DFT results

mercury lead sulfide HgPbS2 [#8] by DD-RSH-CAM -> theoretical band gap 2.0 eV